First-principles data

Within PBEsol, LiCa2AlSe4 (No. 82) is found to have a C13 of 32.31 GPa, a C33 of 26.13 GPa, a C44 of 13.94 GPa, a νH of 0.404, a longitudinal sound velocity vl (polycrystalline) of 3.251 km s⁻¹ and a vt (polycrystal) of 1.306 km s⁻¹.

Within HSE06, MgSc2O (No. 166) is found to have a C13 of 33.52 GPa, a C33 of 162.0 GPa, a C44 of 35.47 GPa, a νH of 0.258, a longitudinal sound velocity vl (polycrystalline) of 6.801 km s⁻¹ and a vt (polycrystal) of 3.885 km s⁻¹.

Within r2SCAN, Co7Ni2 (P-31m) is found to have a C13 of 113.4 GPa, a C33 of 425.0 GPa, a C44 of 84.67 GPa, a largest local magnetic moment (spin contribution) of 2.010 μ_B, a νH of 0.304 and a longitudinal sound velocity vl (polycrystalline) of 6.175 km s⁻¹.

Within rVV10, Al3GaS4F4 (No. 156) is found to have a C13 of 17.63 GPa, a C33 of 37.35 GPa, a C44 of 11.15 GPa and a νH of 0.275.

Hf3Co4Al (No. 166) was studied in r2SCAN, where its C13 equals 99.44 GPa, its C33 equals 293.3 GPa, its C44 equals 89.59 GPa, its largest local magnetic moment (spin contribution) equals 1.243 μ_B, its νH equals 0.257 and its longitudinal sound velocity vl (polycrystalline) equals 5.090 km s⁻¹.

Within r2SCAN, CrRu2Ni9 (No. 123) is found to have a C13 of 164.5 GPa, a C33 of 286.7 GPa, a C44 of 136.3 GPa, a largest local magnetic moment (spin contribution) of 2.924 μ_B, a νH of 0.292 and a longitudinal sound velocity vl (polycrystalline) of 5.961 km s⁻¹.

Within PBEsol, BeIn2SiN4 (I-42m) is found to have a C13 of 134.6 GPa, a C33 of 264.9 GPa, a C44 of 109.8 GPa, a νH of 0.285, a longitudinal sound velocity vl (polycrystalline) of 6.989 km s⁻¹ and a vt (polycrystal) of 3.833 km s⁻¹.

Within HSE06, TiRh (No. 123) is found to have a C13 of 170.9 GPa, a C33 of 302.5 GPa, a C44 of 36.82 GPa, a νH of 0.385, a longitudinal sound velocity vl (polycrystalline) of 5.774 km s⁻¹ and a vt (polycrystal) of 2.500 km s⁻¹.